| Crystal | System | Theory | Remark | Result |
|---|---|---|---|---|
| Rh(111): Rh(CH3NC(CH3)NCH2)(CO)2* -> Rh(CO)2* + CH3NC(CH3)NCH2* | - | harmonic transition-state theory on RPBE//rev-vdW-DF2 | a bond is so stretched that an adsorbate may be little more than its pieces; a ligand is bound by another atom than usual | 200 °C forward rate constant, log10(k/s⁻¹) 13.0; 300 °C forward rate constant, log10(k/s⁻¹) 13.1; 400 °C forward rate constant, log10(k/s⁻¹) 13.1 |
| the reaction CCO* → CO* + C* on Ru(10-15) | - | harmonic transition-state theory on optB88-vdW//rev-vdW-DF2 | the same calculation in rev-vdW-DF2 missed its lab check on barriers | 200 °C forward rate constant, log10(k/s⁻¹) 8.5; 300 °C forward rate constant, log10(k/s⁻¹) 9.5; 400 °C forward rate constant, log10(k/s⁻¹) 10.2; log10(k_rev/s⁻¹) at 300 °C, per site at unit coverages 5.5 |
| step Si2H6* + Cl* → SiH3SiH2* + HCl* on Mo(110) with a preadsorbed Cl coverage of 8.9 nm⁻² | surface cell area 1.12 nm² | harmonic transition-state theory on RPBE//rev-vdW-DF2 | an adsorbed state may be short-lived; the layer rearranges into a higher form than its reference, and a lower one may exist; only an estimate, as no saddle converged | lg(kf/s⁻¹) at 200 °C, site-normalised, unit coverages -12.3; lg(kf/s⁻¹) at 300 °C, site-normalised, unit coverages -8.1; lg(kf/s⁻¹) at 400 °C, site-normalised, unit coverages -5.2; log10(k_rev/s⁻¹) at 300 °C, per site at unit coverages -3.4 |
| elementary step IrO(CH2CHCH2)* + * → IrO* + CH2CHCH2* on Ir(111) | - | harmonic transition-state theory on rev-vdW-DF2 | this method missed its lab check on barriers | 200 °C forward rate constant, log10(k/s⁻¹) 8.5; 300 °C forward rate constant, log10(k/s⁻¹) 9.2; 400 °C forward rate constant, log10(k/s⁻¹) 9.8; log10(k_rev/s⁻¹) at 300 °C, per site at unit coverages 3.4 |
| reaction AlH(dmap)* → AlH* + dmap* on Cu(111) | dmap: 1-dimethylamino-2-propoxide | harmonic transition-state theory on optB88-vdW//rev-vdW-DF2 | the same calculation in rev-vdW-DF2 missed its lab check on barriers; the saddle has no imaginary mode on a rigid slab; DFT didn't follow the whole path | 200 °C forward rate constant, log10(k/s⁻¹) -4.9; 300 °C forward rate constant, log10(k/s⁻¹) -1.8; 400 °C forward rate constant, log10(k/s⁻¹) 0.4; log10(k_rev/s⁻¹) at 300 °C, per site at unit coverages 9.9 |
| CH3NCH* → CH3NC* + H* on Al/Ir-terminated IrAl(110) | - | harmonic transition-state theory on RPBE//rev-vdW-DF2 | - | 200 °C forward rate constant, log10(k/s⁻¹) 2.3; 300 °C forward rate constant, log10(k/s⁻¹) 4.2; 400 °C forward rate constant, log10(k/s⁻¹) 5.6; log10(k_rev/s⁻¹) at 300 °C, per site at unit coverages -3.7 |
| the reaction NH2NH* → NH2N* + H* on N/Ti-terminated TiN(100) | - | harmonic transition-state theory on optB88-vdW//rev-vdW-DF2 | the same calculation in rev-vdW-DF2 missed its lab check on barriers | 200 °C forward rate constant, log10(k/s⁻¹) -3.0; 300 °C forward rate constant, log10(k/s⁻¹) -0.3; 400 °C forward rate constant, log10(k/s⁻¹) 1.5; log10(k_rev/s⁻¹) at 300 °C, per site at unit coverages 7.9 |
| reaction Al(CH3CH(CH2)CH3)(N(CH3)2)* → Al(CH3CH(CH2)CH3)* + N(CH3)2* on Al/Sc-terminated Al3Sc(111) | - | harmonic transition-state theory on r²SCAN+rVV10//rev-vdW-DF2 | the same calculation in rev-vdW-DF2 missed its lab check on barriers | 200 °C forward rate constant, log10(k/s⁻¹) 5.5; 300 °C forward rate constant, log10(k/s⁻¹) 6.9; 400 °C forward rate constant, log10(k/s⁻¹) 7.8; log10(k_rev/s⁻¹) at 300 °C, per site at unit coverages 9.3 |
| the reaction Mo(N(CH3)2)4(NH2)* → Mo(HN(CH3)2)(N(CH3)2)3(NH)* on Mo/N-terminated β-Mo2N(001) | - | harmonic transition-state theory on RPBE//rev-vdW-DF2 | - | 200 °C forward rate constant, log10(k/s⁻¹) 0.1; 300 °C forward rate constant, log10(k/s⁻¹) 2.3; 400 °C forward rate constant, log10(k/s⁻¹) 3.8; log10 of the reverse rate coefficient in s⁻¹ at 300 °C -0.6 |
| *BH2Cl → *BHCl + *H over W(110) | - | harmonic transition-state theory on r²SCAN+rVV10//rev-vdW-DF2 | the same calculation in rev-vdW-DF2 missed its lab check on barriers | 200 °C forward rate constant, log10(k/s⁻¹) 9.7; 300 °C forward rate constant, log10(k/s⁻¹) 10.5; 400 °C forward rate constant, log10(k/s⁻¹) 11.0; log10(k_rev/s⁻¹) at 300 °C, per site at unit coverages 7.4; log10 γ at 300 °C, γ = reaction probability per gas-surface collision 0.0 |
| the reaction CCHNCC* → CCHNC* + C* on Ni(111) | - | harmonic transition-state theory on rev-vdW-DF2 | this method missed its lab check on barriers | 200 °C forward rate constant, log10(k/s⁻¹) -0.9; 300 °C forward rate constant, log10(k/s⁻¹) 1.5; 400 °C forward rate constant, log10(k/s⁻¹) 3.2; log10(k_rev/s⁻¹) at 300 °C, per site at unit coverages 4.4 |
| CH3C(CH3)NH* → CH3C(CH3)N* + H* on Co/Si-terminated CoSi(100) | - | harmonic transition-state theory on r²SCAN+rVV10//rev-vdW-DF2 | the same calculation in rev-vdW-DF2 missed its lab check on barriers; the slab's lower magnetic state isn't used | 200 °C forward rate constant, log10(k/s⁻¹) 3.2; 300 °C forward rate constant, log10(k/s⁻¹) 5.1; 400 °C forward rate constant, log10(k/s⁻¹) 6.5; log10(k_rev/s⁻¹) at 300 °C, per site at unit coverages 4.2; log10 γ at 300 °C, γ = reaction probability per gas-surface collision 0.0 |
| TiI2(a) → TiI(a) + I(a) on the Al-terminated (110) face of Al3Ti | - | harmonic transition-state theory on r²SCAN+rVV10//rev-vdW-DF2 | the same calculation in rev-vdW-DF2 missed its lab check on barriers; the program warned about an electronic state | 200 °C forward rate constant, log10(k/s⁻¹) 5.0; 300 °C forward rate constant, log10(k/s⁻¹) 6.2; 400 °C forward rate constant, log10(k/s⁻¹) 7.1; log10(k_rev/s⁻¹) at 300 °C, per site at unit coverages 10.7 |
| RuH(PF3)* → RuH* + PF3* step on ruthenium/silicon-terminated CsCl-type RuSi(110) | - | harmonic transition-state theory on r²SCAN+rVV10//rev-vdW-DF2 | the same calculation in rev-vdW-DF2 missed its lab check on barriers | 200 °C forward rate constant, log10(k/s⁻¹) -0.3; 300 °C forward rate constant, log10(k/s⁻¹) 1.9; 400 °C forward rate constant, log10(k/s⁻¹) 3.5; log10(k_rev/s⁻¹) at 300 °C, per site at unit coverages 5.2 |
| reaction of adsorbed Ni(CH2CHCH2) with adsorbed H to give adsorbed Ni and adsorbed CH3CHCH2 on the Ni/Si-terminated (111) surface of NiSi | - | harmonic transition-state theory on r²SCAN+rVV10//rev-vdW-DF2 | the same calculation in rev-vdW-DF2 missed its lab check on barriers; the saddle is only one stage's, and another may be higher; DFT didn't follow the whole path | lg(kf/s⁻¹) at 200 °C, site-normalised, unit coverages -1.8; lg(kf/s⁻¹) at 300 °C, site-normalised, unit coverages 0.9; lg(kf/s⁻¹) at 400 °C, site-normalised, unit coverages 2.9; log10(k_rev/s⁻¹) at 300 °C, per site at unit coverages 2.5 |
| reaction Mo(CO)* → Mo* + CO* on Si-terminated hexagonal MoSi2(10-11) | - | harmonic transition-state theory on r²SCAN+rVV10//rev-vdW-DF2 | the same calculation in rev-vdW-DF2 missed its lab check on barriers; an earlier saddle may be higher | 200 °C forward rate constant, log10(k/s⁻¹) -1.3; 300 °C forward rate constant, log10(k/s⁻¹) 1.1; 400 °C forward rate constant, log10(k/s⁻¹) 2.8; log10(k_rev/s⁻¹) at 300 °C, per site at unit coverages 5.2 |
| the reaction CH3C(C)CH* → CH3CC* + CH* on Si-terminated Mo3Si(110) | - | harmonic transition-state theory on r²SCAN+rVV10//rev-vdW-DF2 | the same calculation in rev-vdW-DF2 missed its lab check on barriers | 200 °C forward rate constant, log10(k/s⁻¹) -4.0; 300 °C forward rate constant, log10(k/s⁻¹) -0.9; 400 °C forward rate constant, log10(k/s⁻¹) 1.3; log10(k_rev/s⁻¹) at 300 °C, per site at unit coverages 7.8 |
| decomposition of adsorbed Al(C2H5)2Cl to adsorbed Al(C2H5)Cl and adsorbed C2H5 on Al/Rh-terminated RhAl(110) | - | harmonic transition-state theory on RPBE//rev-vdW-DF2 | - | 200 °C forward rate constant, log10(k/s⁻¹) 9.6; 300 °C forward rate constant, log10(k/s⁻¹) 10.2; 400 °C forward rate constant, log10(k/s⁻¹) 10.6; log10(k_rev/s⁻¹) at 300 °C, per site at unit coverages 6.4; log10 γ at 300 °C, γ = reaction probability per gas-surface collision -5.1 |
| SiHF2* -> SiHF* + F* on RhSi(011) with the MnP structure, Si-terminated, in the b < a < c setting | - | harmonic transition-state theory on rev-vdW-DF2 | this method missed its lab check on barriers | 200 °C forward rate constant, log10(k/s⁻¹) 10.2; 300 °C forward rate constant, log10(k/s⁻¹) 10.6; 400 °C forward rate constant, log10(k/s⁻¹) 11.0; log10(k_rev/s⁻¹) at 300 °C, per site at unit coverages 8.8 |
| formation of SiBrCl* and an adsorbed chlorine atom from SiBrCl2* on silicon-terminated C49-type TiSi2(021) (Miller indices for a < c < b) | - | harmonic transition-state theory on optB88-vdW//rev-vdW-DF2 | the same calculation in rev-vdW-DF2 missed its lab check on barriers; the saddle has no imaginary mode on a rigid slab; the barrier may be too low, as DFT didn't follow the whole path | 200 °C forward rate constant, log10(k/s⁻¹) 7.6; 300 °C forward rate constant, log10(k/s⁻¹) 8.4; 400 °C forward rate constant, log10(k/s⁻¹) 9.0; log10(k_rev/s⁻¹) at 300 °C, per site at unit coverages 3.9 |
| the reaction AlH3(N(CH3)3)* → AlH3* + N(CH3)3* on Al/Ni-terminated NiAl(110) precovered with 1.8 (Cp) per nm² | 1.64 nm² cell | harmonic transition-state theory on optB88-vdW//rev-vdW-DF2 | the same calculation in rev-vdW-DF2 missed its lab check on clean surfaces' barriers; only an estimate, as no saddle converged; may be too fast, as any rise to the separated fragments isn't counted | 200 °C forward rate constant, log10(k/s⁻¹) 6.8; 300 °C forward rate constant, log10(k/s⁻¹) 8.1; 400 °C forward rate constant, log10(k/s⁻¹) 9.0; log10 of the reactive sticking coefficient at 300 °C, neglecting site blocking by the layer 0.0 |
| reaction Ta(NH2)Cp(CO)* → Ta(NH2)(Cp)* + CO* on N-terminated ε-TaN(10-11) | - | harmonic transition-state theory on RPBE//rev-vdW-DF2 | - | 200 °C forward rate constant, log10(k/s⁻¹) -3.3; 300 °C forward rate constant, log10(k/s⁻¹) -0.4; 400 °C forward rate constant, log10(k/s⁻¹) 1.6; log10(k_rev/s⁻¹) at 300 °C, per site at unit coverages 7.7 |
| SiF3I* -> SiF3* + I* on PtSi(011) with Si termination, in the b < a < c setting | - | harmonic transition-state theory on optB88-vdW//rev-vdW-DF2 | the same calculation in rev-vdW-DF2 missed its lab check on barriers | 200 °C forward rate constant, log10(k/s⁻¹) 8.7; 300 °C forward rate constant, log10(k/s⁻¹) 9.3; 400 °C forward rate constant, log10(k/s⁻¹) 9.8; log10(k_rev/s⁻¹) at 300 °C, per site at unit coverages -3.4; log10 γ at 300 °C, γ = reaction probability per gas-surface collision -3.4 |